crystal & system & functional & remark & E$_B$(Si 2p3/2) (adsorbate-free surface E$_{vac}$ = 0, calibrated to one experimental line) [eV] & Si 2p3/2 binding energy shift relative to the substrate peak [eV] \\
\hline
clean Si(100)-p(2×2) surface with asymmetric dimers & surface Si atom (bonded to 3 Si, and to F of the adsorbate; 0.5 Å below the adsorbate-free surface's top heavy atom) beside intact adsorbed SiMe3F, adsorbed at a surface density of 0.85 × 10¹⁴ per cm² & PBEsol ΔSCF on r2SCAN+rVV10 geometries & its lab check passed, but had no case like this; at best metastable, as a reacted form is lower & 105.30 & 0.96 \\